| Crystal | Case | Theory | Remark | Base-10 logarithm of the equilibrium fractional coverage of the intact adsorbate at 250 °C, without reactions |
|---|---|---|---|---|
| amorphous SiO2 with 4.1 OH per nm² | bis(ethylcyclopentadienyl)ruthenium adsorbed on a full inhibitor layer of octylphosphonic acid (bound by OctPO3H2 + OH* → PC8H18O3* + H2O; 4.1 per nm²), 1.45 nm² cell, gas at 10 Pa | transition-state theory on optB88-vdW//r2SCAN+rVV10 | not checked against measurements; one patch of a glass that a learned potential made; the slab has a lower form; with estimated vibrations | -7.1 |
| monoclinic HfO2(-111) hydroxylated to 2.3 OH/nm² at terminal sites and 2.3 OH/nm² at bridging sites | tricarbonyl(trimethylenemethane)ruthenium adsorbed on a full inhibitor layer of (dimethylamino)trimethylsilane (bound by SiMe3(NMe2) + H* → SiC3H9* + C2H7N; 3.1 per nm²), lateral cell area 1.31 nm², under 10 Pa of gas | transition-state theory on rev-vdW-DF2//r2SCAN+rVV10 | not checked against measurements; with estimated vibrations | -11.0 |
| TiN(111), with a full layer of O in the places of the next N, and H on one O in three, carrying the product of O-H* + Ru(tmm)(CO)3 → O-Ru(CO)3(tmm·H)* | H2 adsorbed, 0.93 nm² cell, gas at 10 Pa | transition-state theory on r2SCAN+rVV10 | not checked against measurements; the precursor's own reaction is doubtful; the reference surface relaxed to a lower form | -8.0 |
| clean W(110) | H2O adsorbed on a full inhibitor layer of aniline (bound by aniline → C6H6N* + ½ H2; 2.7 per nm²), lateral cell area 1.48 nm², under 10 Pa of gas | transition-state theory on rev-vdW-DF2//r2SCAN+rVV10 | r2SCAN+rVV10 missed its lab check on layers' densities and losses | -8.1 |
| clean Ru(0001) | tetrakis(dimethylamido)hafnium adsorbed on a full inhibitor layer of p-toluidine (bound by toluidine → C7H8N* + ½ H2; 1.9 per nm²), lateral cell area 1.57 nm², under 10 Pa of gas | transition-state theory on r2SCAN+rVV10 | not checked against measurements; with estimated vibrations | -7.7 |
| clean Cu(111) | H2O adsorbed on a full inhibitor layer of CF3COOH (bound by CF3COOH → C2O2F3* + ½ H2; 6.1 per nm²), lateral cell area 1.48 nm², under 10 Pa of gas | transition-state theory on optB88-vdW//r2SCAN+rVV10 | r2SCAN+rVV10 missed its lab check on layers' densities and losses; includes a rearrangement of the surface | -5.8 |